Relaxed structures from a DFT study of interstitial O at the As core of the 30° Shockley partial in BAs (F-43m)

They can include metastable forms and reference structures, such as a clean host or a free molecule. Learned potentials proposed many of the starting structures, and made any amorphous part.

The host after the guest has left (288 As and 288 B atoms), relaxed in r2SCAN:
576
Lattice="18.0959 -16.6167 0.8433 17.1672 16.6167 -0.6945 0 0 13.5337" pbc="T T T"
As 10.542 7.952 -0.271
B 12.522 8.632 -0.167
B 24.259 8.647 -0.206
B 8.295 3.226 -0.067
As 14.523 5.169 -0.094
As 20.402 5.179 -0.085
B 16.482 5.86 -0.077
B 22.34 5.878 -0.132
As 16.463 7.933 -0.098
As 22.319 7.941 -0.142
B 18.42 8.623 -0.095
As 12.542 10.717 -0.149
As 18.427 10.695 -0.077
B 14.52 11.395 -0.086
B 20.382 11.384 -0.096
As 12.596 2.386 0.039
As 18.523 2.412 -0.001
B 14.563 3.097 0.009
B 20.453 3.111 -0.036
As 14.569 13.47 -0.021
As 20.415 13.457 -0.048
B 16.541 14.165 0.002
As 16.684 -0.357 0.115
B 18.607 0.34 0.083
As 14.834 -3.131 0.223
B 16.767 -2.428 0.188
B 22.656 -2.404 0.22
B 12.748 0.323 0.166
B 10.923 -2.448 0.319
As 10.809 -0.37 0.275
B 9.027 -5.232 0.425
As 9.013 -3.164 0.435
As 26.688 -3.011 0.414
As 7.085 -5.921 0.507
B 26.678 -5.121 0.456
B 5.205 -2.48 0.602
As 5.335 -0.393 0.694
B 28.709 -2.373 0.769
B 3.398 0.342 0.78
As 3.453 2.437 0.934
As 34.758 -0.357 0.962
B 32.848 0.351 1.013
B 5.372 3.126 0.956
As 5.54 5.224 1.079
As 28.855 -0.295 1.151
B 7.506 6.009 1.198
B 29.113 3.183 1.295
As 29.137 5.231 1.325
B 25.252 5.911 1.446
B 9.549 8.677 1.372
As 27.181 2.522 1.488
As 11.556 5.138 1.512
As 23.323 5.193 1.546
As 13.511 7.934 1.544
As 25.239 7.958 1.453
B 23.364 3.127 1.588
As 17.478 5.173 1.622
B 13.526 5.85 1.571
B 19.422 5.865 1.608
As 19.397 7.931 1.592
B 15.48 8.623 1.587
B 21.343 8.62 1.562
As 15.492 10.701 1.607
As 21.34 10.681 1.581
B 17.458 11.391 1.624
B 21.537 0.35 1.737
As 15.611 2.405 1.698
As 21.44 2.421 1.656
B 17.543 3.102 1.679
As 17.5 13.466 1.679
B 19.461 14.161 1.667
As 15.781 -14.174 1.845
B 17.733 -13.473 1.826
As 13.787 -0.379 1.837
As 19.607 -0.35 1.777
As 25.399 -0.293 1.754
B 15.706 0.333 1.794
B 11.678 3.055 1.786
B 8.281 3.181 1.754
As 17.784 -11.401 1.891
B 19.742 -10.705 1.896
As 19.769 -8.632 1.932
B 15.864 -7.948 1.945
As 15.853 -5.882 1.945
B 17.798 -5.186 1.926
As 17.758 -3.117 1.888
B 13.854 -2.449 1.914
B 19.701 -2.42 1.877
B 13.912 -10.702 1.956
As 13.919 -8.641 1.981
B 21.73 -7.937 1.966
As 21.731 -5.862 1.962
B 11.954 -5.231 2.001
B 23.693 -5.16 2.019
As 11.933 -3.171 1.977
As 23.665 -3.084 1.961
B 25.62 -2.355 2.017
As 25.65 -8.57 2.078
B 10.024 -7.986 2.07
As 10.019 -5.94 2.078
B 9.892 0.201 2.082
As 27.675 -5.845 2.197
B 6.115 -5.258 2.226
B 8.053 -2.565 2.197
B 27.168 0.571 2.173
As 6.121 -3.208 2.272
B 29.662 -5.191 2.372
As 29.706 -3.112 2.446
B 6.25 0.337 2.412
As 9.881 2.203 2.366
B 31.709 -2.442 2.522
As 2.4 -0.361 2.465
B 0.472 0.348 2.523
As 6.46 2.413 2.52
As 8.054 -0.565 2.591
As 31.901 -0.357 2.691
B 30.026 0.347 2.774
As 8.517 5.143 2.793
As 30.078 2.45 2.925
B 28.164 5.927 3.039
B 26.208 3.288 3.141
As 26.206 5.292 3.136
B 10.518 5.832 3.112
As 10.539 7.939 3.101
As 22.321 7.932 3.241
B 12.52 8.627 3.213
B 24.265 8.616 3.178
As 12.539 10.716 3.235
As 24.328 2.459 3.284
B 20.46 3.107 3.349
As 14.545 5.17 3.288
As 20.406 5.175 3.299
B 16.494 5.866 3.304
B 22.344 5.871 3.251
As 16.469 7.937 3.284
B 18.423 8.626 3.287
As 18.428 10.697 3.306
B 14.519 11.395 3.301
B 20.38 11.385 3.287
As 20.409 13.457 3.337
B 24.364 0.369 3.394
As 12.786 2.381 3.433
As 18.53 2.411 3.386
B 14.679 3.098 3.393
As 14.565 13.472 3.368
B 16.543 14.164 3.391
As 18.683 -14.177 3.507
B 20.649 -13.478 3.509
As 16.689 -0.358 3.501
As 22.48 -0.334 3.466
B 12.853 0.293 3.539
B 18.622 0.34 3.467
B 14.843 -13.467 3.568
As 14.875 -11.399 3.625
As 20.714 -11.402 3.582
B 16.823 -10.708 3.599
B 22.686 -10.713 3.626
As 16.838 -8.638 3.63
B 18.791 -7.945 3.626
As 18.783 -5.874 3.624
B 14.871 -5.197 3.642
B 20.736 -5.18 3.639
As 14.836 -3.131 3.611
As 20.696 -3.11 3.592
B 16.769 -2.429 3.574
B 22.642 -2.402 3.61
As 22.719 -8.628 3.669
B 12.944 -7.956 3.688
As 12.932 -5.899 3.691
As 24.702 -5.837 3.749
B 10.983 -2.559 3.705
As 10.992 -0.523 3.659
As 10.999 -8.642 3.753
B 24.688 -7.924 3.763
B 9.055 -5.318 3.803
B 26.684 -5.134 3.842
As 9.065 -3.302 3.811
As 26.701 -3.029 3.794
As 7.094 -5.95 3.888
B 5.185 -2.465 3.986
B 27.229 0.565 3.998
B 28.735 -2.393 4.132
As 5.244 -0.359 4.092
B 3.355 0.352 4.179
As 3.57 2.433 4.322
B 5.609 3.114 4.338
As 34.761 -0.359 4.366
As 28.985 -0.32 4.413
B 32.833 0.348 4.421
As 5.591 5.184 4.466
B 29.131 3.192 4.642
B 7.583 5.79 4.568
As 27.212 2.513 4.718
As 29.142 5.236 4.696
B 9.56 8.651 4.755
As 11.569 5.145 4.878
As 23.32 5.196 4.94
B 13.534 5.857 4.947
B 25.249 5.914 4.862
As 13.517 7.936 4.922
As 25.238 7.96 4.864
B 21.345 8.622 4.944
As 25.526 -0.279 5.014
As 9.92 2.222 4.957
B 23.358 3.13 4.981
As 17.481 5.174 5.009
B 19.424 5.866 4.992
As 19.399 7.934 4.975
B 15.484 8.625 4.968
As 15.496 10.699 4.989
As 21.344 10.685 4.96
B 17.461 11.39 5.007
B 21.519 0.351 5.146
As 15.634 2.405 5.108
As 21.436 2.422 5.051
B 11.767 3.068 5.072
B 17.558 3.103 5.079
As 17.504 13.463 5.064
B 19.464 14.162 5.053
As 15.779 -14.177 5.238
B 17.736 -13.476 5.218
As 8.12 -0.569 5.157
As 19.598 -0.349 5.181
B 15.715 0.331 5.197
As 17.788 -11.403 5.278
B 13.914 -10.698 5.335
B 19.75 -10.711 5.283
As 19.773 -8.634 5.317
B 15.864 -7.946 5.33
As 15.852 -5.881 5.331
As 21.737 -5.862 5.346
B 17.796 -5.185 5.311
As 17.757 -3.117 5.276
As 23.678 -3.075 5.341
B 13.86 -2.455 5.313
B 19.698 -2.42 5.265
As 13.794 -0.386 5.253
B 9.992 0.206 5.298
As 13.92 -8.639 5.366
B 21.737 -7.942 5.351
B 11.959 -5.241 5.409
B 23.701 -5.157 5.404
As 11.943 -3.191 5.395
B 25.645 -2.344 5.382
As 25.698 -8.69 5.457
B 10.022 -7.985 5.477
As 10.019 -5.94 5.491
B 8.082 -2.577 5.489
As 27.671 -5.86 5.581
B 6.121 -5.253 5.599
As 6.136 -3.199 5.634
B 29.655 -5.194 5.759
As 29.692 -3.107 5.84
B 6.353 0.317 5.768
B 31.69 -2.438 5.912
As 2.404 -0.36 5.861
B 0.491 0.348 5.913
As 31.806 -0.345 6.101
As 6.583 2.384 6.054
B 29.856 0.381 6.192
As 30.027 2.464 6.314
As 8.59 5.113 6.345
B 8.602 3.01 6.377
B 28.174 5.901 6.421
B 26.268 3.115 6.513
As 26.241 5.197 6.513
B 10.559 5.837 6.519
As 10.553 7.938 6.484
B 22.34 5.879 6.637
As 22.32 7.941 6.626
B 12.527 8.627 6.595
B 24.259 8.646 6.562
As 12.544 10.713 6.614
B 24.514 0.381 6.743
As 24.349 2.44 6.66
B 20.458 3.112 6.74
As 14.533 5.171 6.673
As 20.403 5.18 6.686
B 16.488 5.865 6.689
As 16.466 7.937 6.668
B 18.423 8.625 6.671
As 18.429 10.698 6.69
B 14.521 11.393 6.679
B 20.385 11.387 6.67
As 14.569 13.469 6.744
As 20.421 13.46 6.718
As 22.56 -0.334 6.827
As 12.7 2.388 6.8
As 18.531 2.413 6.781
B 14.628 3.098 6.778
B 16.543 14.165 6.767
As 18.717 -14.178 6.877
B 20.701 -13.478 6.882
As 16.692 -0.358 6.894
B 12.78 0.314 6.932
B 18.613 0.341 6.857
B 14.818 -13.473 6.952
As 14.866 -11.402 7.009
As 20.735 -11.406 6.962
B 16.819 -10.71 6.981
B 22.713 -10.73 7.007
As 16.836 -8.638 7.013
As 22.731 -8.644 7.047
B 18.791 -7.945 7.007
As 18.784 -5.872 7.007
B 14.872 -5.2 7.03
B 20.739 -5.178 7.02
As 14.839 -3.133 7.003
As 20.702 -3.105 6.973
B 16.77 -2.429 6.963
B 22.655 -2.402 6.989
As 10.858 -0.443 7.037
As 11.002 -8.666 7.138
B 12.944 -7.966 7.078
B 24.709 -7.973 7.13
As 12.936 -5.908 7.085
As 24.711 -5.862 7.119
B 10.95 -2.493 7.086
B 9.029 -5.239 7.194
B 26.681 -5.135 7.224
As 9.023 -3.174 7.204
As 26.687 -3.02 7.181
As 7.086 -5.922 7.275
B 5.213 -2.476 7.371
B 28.708 -2.378 7.535
As 5.351 -0.386 7.469
B 3.418 0.342 7.546
As 34.762 -0.358 7.724
As 3.568 2.429 7.719
B 32.85 0.35 7.776
B 5.577 3.109 7.766
As 28.854 -0.298 7.917
As 5.597 5.188 7.863
B 7.586 5.834 8.009
B 29.11 3.183 8.061
As 29.136 5.231 8.093
B 9.565 8.653 8.138
B 25.252 5.913 8.214
As 25.239 7.96 8.221
As 9.643 2.341 8.316
As 27.179 2.522 8.254
As 11.557 5.158 8.272
As 23.323 5.195 8.314
B 13.526 5.858 8.338
As 13.513 7.938 8.309
B 21.342 8.62 8.33
As 21.339 10.682 8.348
As 21.442 2.423 8.429
B 11.611 3.077 8.401
B 23.365 3.129 8.359
As 17.473 5.174 8.395
B 19.419 5.865 8.377
As 19.396 7.932 8.36
B 15.481 8.626 8.353
As 15.493 10.702 8.373
B 17.458 11.392 8.39
As 17.5 13.466 8.445
B 19.461 14.162 8.432
As 19.608 -0.348 8.549
As 25.4 -0.295 8.52
B 21.538 0.352 8.507
As 15.599 2.41 8.489
B 17.536 3.105 8.463
As 15.787 -14.176 8.605
B 17.745 -13.474 8.583
B 19.701 -2.419 8.646
As 13.78 -0.367 8.619
B 15.701 0.338 8.571
As 17.792 -11.403 8.653
B 13.91 -10.702 8.724
B 19.753 -10.71 8.657
As 19.774 -8.635 8.695
B 15.863 -7.947 8.714
B 21.738 -7.946 8.725
As 15.852 -5.881 8.716
As 21.735 -5.868 8.723
B 17.797 -5.185 8.695
As 17.758 -3.116 8.66
As 23.668 -3.091 8.721
B 13.85 -2.439 8.691
B 9.817 0.295 8.697
As 13.918 -8.642 8.753
B 10.023 -7.982 8.841
B 11.951 -5.218 8.785
B 23.698 -5.171 8.777
As 11.926 -3.153 8.768
B 25.621 -2.358 8.782
As 25.695 -8.671 8.86
As 10.018 -5.934 8.851
B 27.168 0.57 8.939
As 27.676 -5.86 8.962
B 6.114 -5.257 8.994
As 6.118 -3.206 9.04
B 8.047 -2.558 8.957
B 29.663 -5.198 9.137
As 29.705 -3.117 9.212
As 2.4 -0.359 9.227
B 6.239 0.342 9.222
B 31.709 -2.444 9.287
As 8.041 -0.553 9.329
B 0.473 0.348 9.283
As 31.901 -0.359 9.454
B 30.026 0.345 9.538
As 6.515 2.41 9.503
As 30.077 2.449 9.687
As 8.559 5.149 9.783
B 28.164 5.928 9.806
B 8.543 3.046 9.912
B 26.21 3.288 9.908
As 26.206 5.292 9.903
B 10.543 5.849 9.918
As 10.547 7.948 9.876
B 24.265 8.62 9.945
B 22.344 5.872 10.019
As 22.321 7.933 10.008
B 12.524 8.633 9.984
As 12.541 10.719 10.003
As 24.331 2.459 10.051
B 14.566 3.104 10.15
B 20.456 3.108 10.121
As 14.521 5.174 10.059
As 20.404 5.176 10.068
B 16.48 5.863 10.074
As 16.462 7.935 10.052
B 18.418 8.624 10.055
As 18.424 10.695 10.073
B 14.519 11.396 10.068
B 20.376 11.383 10.054
As 14.565 13.473 10.135
As 20.401 13.454 10.104
As 22.483 -0.334 10.23
B 18.617 0.342 10.238
B 24.366 0.369 10.16
As 12.604 2.402 10.165
As 18.521 2.413 10.161
B 16.542 14.165 10.156
As 18.693 -14.177 10.255
B 14.841 -13.468 10.326
B 20.665 -13.476 10.259
As 20.722 -11.401 10.341
B 16.765 -2.425 10.344
As 16.682 -0.354 10.274
B 12.797 0.334 10.293
As 14.876 -11.401 10.388
B 16.823 -10.708 10.359
B 22.696 -10.714 10.387
As 16.839 -8.639 10.393
As 22.723 -8.63 10.427
B 18.791 -7.945 10.387
As 18.784 -5.874 10.388
B 14.868 -5.191 10.412
B 20.737 -5.181 10.399
As 14.83 -3.123 10.383
As 20.698 -3.11 10.356
B 22.643 -2.403 10.371
As 10.897 -0.359 10.396
As 10.999 -8.64 10.521
B 12.942 -7.951 10.459
B 24.696 -7.936 10.511
As 12.929 -5.89 10.465
As 24.706 -5.843 10.498
B 10.935 -2.457 10.461
B 9.052 -5.3 10.571
B 26.686 -5.137 10.603
As 9.05 -3.276 10.58
As 26.702 -3.031 10.558
As 7.093 -5.945 10.656
B 5.173 -2.468 10.756
B 27.231 0.565 10.763
B 28.736 -2.394 10.897
As 5.217 -0.363 10.871
B 3.334 0.357 10.95
As 34.759 -0.358 11.129
As 3.502 2.446 11.103
As 28.987 -0.321 11.178
B 32.832 0.347 11.184
B 5.482 3.138 11.151
As 5.561 5.218 11.246
B 29.133 3.191 11.407
B 7.541 5.919 11.382
As 27.215 2.513 11.484
As 29.144 5.235 11.461
B 9.555 8.668 11.525
B 25.251 5.916 11.629
As 25.238 7.963 11.63
B 23.36 3.13 11.747
As 11.547 5.168 11.666
As 23.321 5.196 11.706
B 13.519 5.861 11.727
As 13.511 7.939 11.695
As 19.395 7.931 11.742
B 15.479 8.624 11.738
B 21.342 8.62 11.711
As 21.34 10.683 11.727
As 25.528 -0.279 11.779
As 21.439 2.422 11.816
B 11.561 3.093 11.832
B 17.518 3.103 11.839
As 17.47 5.173 11.775
B 19.418 5.864 11.758
As 15.494 10.699 11.757
B 17.457 11.389 11.775
As 17.5 13.462 11.831
B 19.457 14.16 11.82
As 8.075 -0.544 11.933
As 19.599 -0.35 11.945
B 21.521 0.349 11.911
As 9.568 2.416 11.887
As 15.567 2.409 11.862
As 15.774 -14.177 11.993
B 17.725 -13.475 11.967
As 17.783 -11.402 12.036
B 19.742 -10.706 12.038
As 17.757 -3.117 12.04
B 19.699 -2.421 12.03
As 13.752 -0.362 12.008
B 15.683 0.339 11.958
B 13.915 -10.7 12.099
As 13.921 -8.641 12.129
As 19.77 -8.631 12.077
B 15.865 -7.947 12.094
B 21.732 -7.934 12.107
As 15.853 -5.881 12.095
As 21.735 -5.857 12.105
B 17.798 -5.186 12.075
As 11.912 -3.134 12.148
As 23.678 -3.071 12.098
B 13.841 -2.433 12.074
B 25.646 -2.342 12.145
B 9.874 0.351 12.077
As 25.669 -8.618 12.235
B 10.022 -7.979 12.243
B 11.944 -5.207 12.168
B 23.699 -5.149 12.155
As 10.015 -5.929 12.256
As 27.672 -5.848 12.35
B 8.062 -2.557 12.258
B 6.117 -5.253 12.366
As 6.126 -3.2 12.402
B 29.656 -5.188 12.527
B 6.311 0.345 12.538
As 29.693 -3.103 12.608
As 2.388 -0.363 12.629
B 31.691 -2.435 12.679
B 0.478 0.349 12.68
As 6.415 2.444 12.838
As 31.807 -0.344 12.867
B 29.857 0.382 12.959
As 30.029 2.464 13.079
As 8.487 5.263 13.116
B 28.176 5.9 13.185
B 26.271 3.115 13.279
As 26.242 5.197 13.278
B 10.517 5.852 13.295
As 24.352 2.44 13.425
B 24.515 0.381 13.508
As 18.671 -14.174 13.638
B 20.617 -13.468 13.639
As 22.562 -0.335 13.592
B 14.821 -13.474 13.717
As 20.703 -11.394 13.725
B 16.819 -10.71 13.745
As 20.703 -3.105 13.738
As 14.867 -11.403 13.773
B 22.669 -10.694 13.769
As 16.837 -8.639 13.777
As 22.711 -8.614 13.811
B 12.944 -7.963 13.835
B 18.791 -7.945 13.772
As 12.933 -5.902 13.836
As 18.785 -5.873 13.771
B 14.871 -5.198 13.789
B 20.739 -5.178 13.785
As 11.002 -8.666 13.901
B 24.678 -7.897 13.89
As 24.695 -5.82 13.88
